Calculated properties

DFT (r2SCAN) run on BiMn7O12 (C2/m), (110) surface finished: surface energy per unit area = 1.0 J/m²
DFT (r2SCAN) run on monoclinic Hf3SnO7 (hafnium tin oxide) (P2_1/c), (100) surface plane finished: surface energy per unit area = 0.1 J/m²
DFT (r2SCAN) run on cubic intermetallic ThPdSn (F-43m), (210) surface plane finished: surface energy per unit area = 1.4 J/m²
DFT (r2SCAN) run on cubic MgNi2Sb (magnesium nickel antimonide) (Fm-3m), (110) surface plane, no spin finished: surface energy per unit area = 0.8 J/m²